Computed values

According to DFT-r2SCAN, Sc4Ir2Al (R-3m) has a reflectance at a wavelength of 450 nm of 38 %, a reflectance at a wavelength of 550 nm of 44 %, a reflectance at a wavelength of 633 nm of 42 % and a reflectance at a wavelength of 650 nm of 43 %.
According to DFT-r2SCAN, FeNi6Pd (P4/mmm) has a reflectance at a wavelength of 450 nm of 67 %, a reflectance at a wavelength of 550 nm of 70 %, a reflectance at a wavelength of 633 nm of 69 % and a reflectance at a wavelength of 650 nm of 68 %.
According to DFT-r2SCAN, V₂MnB₂ (#71) has a reflectance at a wavelength of 450 nm of 51 %, a reflectance at a wavelength of 550 nm of 50 %, a reflectance at a wavelength of 633 nm of 57 % and a reflectance at a wavelength of 650 nm of 58 %.
According to r2SCAN+rVV10, ordered YSb₀.₅P₀.₅ (#166) has a reflectance at a wavelength of 450 nm of 34 %, a reflectance at a wavelength of 550 nm of 33 %, a reflectance at a wavelength of 633 nm of 35 % and a reflectance at a wavelength of 650 nm of 36 %.
At the DFT-r2SCAN level, Sr₂Al₂Si (#12) shows a reflectance at a wavelength of 450 nm of 41 %, a reflectance at a wavelength of 550 nm of 46 %, a reflectance at a wavelength of 633 nm of 45 % and a reflectance at a wavelength of 650 nm of 45 %.
According to DFT-r2SCAN, La2CoRhN (P4/mmm) has a reflectance at a wavelength of 450 nm of 49 %, a reflectance at a wavelength of 550 nm of 52 %, a reflectance at a wavelength of 633 nm of 55 % and a reflectance at a wavelength of 650 nm of 55 %.
At the DFT-r2SCAN level, VMn2B4 (Immm) shows a reflectance at a wavelength of 450 nm of 48 %, a reflectance at a wavelength of 550 nm of 55 %, a reflectance at a wavelength of 633 nm of 54 % and a reflectance at a wavelength of 650 nm of 54 %.
At the DFT-r2SCAN level, LaYZn2Ge2 (P63/mmc) shows a reflectance at a wavelength of 450 nm of 45 %, a reflectance at a wavelength of 550 nm of 51 %, a reflectance at a wavelength of 633 nm of 55 % and a reflectance at a wavelength of 650 nm of 55 %.
At the DFT-r2SCAN level, Y2RuAu (P4/mmm) shows a reflectance at a wavelength of 450 nm of 47 %, a reflectance at a wavelength of 550 nm of 46 %, a reflectance at a wavelength of 633 nm of 54 % and a reflectance at a wavelength of 650 nm of 55 %.
At the DFT-r2SCAN level, PdAg₂F (#187) shows a reflectance at a wavelength of 450 nm of 32 %, a reflectance at a wavelength of 550 nm of 38 %, a reflectance at a wavelength of 633 nm of 44 % and a reflectance at a wavelength of 650 nm of 46 %.
According to DFT-r2SCAN, Sc₅P₄Se (#87) has a reflectance at a wavelength of 450 nm of 38 %, a reflectance at a wavelength of 550 nm of 38 %, a reflectance at a wavelength of 633 nm of 36 % and a reflectance at a wavelength of 650 nm of 36 %.
At the DFT-r2SCAN level, MgPt₂Si₂ (#12) shows a reflectance at a wavelength of 450 nm of 43 %, a reflectance at a wavelength of 550 nm of 47 %, a reflectance at a wavelength of 633 nm of 48 % and a reflectance at a wavelength of 650 nm of 49 %.
According to r2SCAN+rVV10, Ca7Bi3N2 (Cmmm) has a reflectance at a wavelength of 450 nm of 35 %, a reflectance at a wavelength of 550 nm of 28 %, a reflectance at a wavelength of 633 nm of 24 % and a reflectance at a wavelength of 650 nm of 24 %.
At the DFT-r2SCAN level, Sc4PTe2Se (P2/m) shows a reflectance at a wavelength of 450 nm of 26 %, a reflectance at a wavelength of 550 nm of 29 %, a reflectance at a wavelength of 633 nm of 34 % and a reflectance at a wavelength of 650 nm of 34 %.
At the r2SCAN+rVV10 level, Sn₅Te₆ (#166) shows a reflectance at a wavelength of 450 nm of 59 %, a reflectance at a wavelength of 550 nm of 67 %, a reflectance at a wavelength of 633 nm of 62 % and a reflectance at a wavelength of 650 nm of 61 %.
According to DFT-r2SCAN, Mg₃Ag₄Ga₄ (#12) has a reflectance at a wavelength of 450 nm of 73 %, a reflectance at a wavelength of 550 nm of 73 %, a reflectance at a wavelength of 633 nm of 73 % and a reflectance at a wavelength of 650 nm of 72 %.
At the DFT-r2SCAN level, Zr₂Ga₂Al (#43) shows a reflectance at a wavelength of 450 nm of 46 %, a reflectance at a wavelength of 550 nm of 49 %, a reflectance at a wavelength of 633 nm of 52 % and a reflectance at a wavelength of 650 nm of 52 %.
According to r2SCAN+U, orthorhombic La-4310 (#64) has a reflectance at a wavelength of 450 nm of 12 %, a reflectance at a wavelength of 550 nm of 11 %, a reflectance at a wavelength of 633 nm of 10 % and a reflectance at a wavelength of 650 nm of 11 %.
According to DFT-r2SCAN, SrAgGa (#62) has a reflectance at a wavelength of 450 nm of 62 %, a reflectance at a wavelength of 550 nm of 61 %, a reflectance at a wavelength of 633 nm of 54 % and a reflectance at a wavelength of 650 nm of 54 %.
According to DFT-r2SCAN, Mg₃Pd₂Al₇ (#166) has a reflectance at a wavelength of 450 nm of 72 %, a reflectance at a wavelength of 550 nm of 71 %, a reflectance at a wavelength of 633 nm of 71 % and a reflectance at a wavelength of 650 nm of 71 %.
At the DFT-r2SCAN level, Ta₂AuC (#194) shows a reflectance at a wavelength of 450 nm of 45 %, a reflectance at a wavelength of 550 nm of 48 %, a reflectance at a wavelength of 633 nm of 54 % and a reflectance at a wavelength of 650 nm of 55 %.
According to DFT-r2SCAN, CaPt₂B₂C (#139) has a reflectance at a wavelength of 450 nm of 46 %, a reflectance at a wavelength of 550 nm of 47 %, a reflectance at a wavelength of 633 nm of 48 % and a reflectance at a wavelength of 650 nm of 48 %.
At the DFT-r2SCAN level, Mg2Rh5SnB2 (P4/mbm) shows a reflectance at a wavelength of 450 nm of 45 %, a reflectance at a wavelength of 550 nm of 51 %, a reflectance at a wavelength of 633 nm of 50 % and a reflectance at a wavelength of 650 nm of 50 %.
According to DFT-r2SCAN, ordered Hf₀.₂₅Zr₀.₇₅N (#166) has a reflectance at a wavelength of 450 nm of 83 %, a reflectance at a wavelength of 550 nm of 93 %, a reflectance at a wavelength of 633 nm of 95 % and a reflectance at a wavelength of 650 nm of 96 %.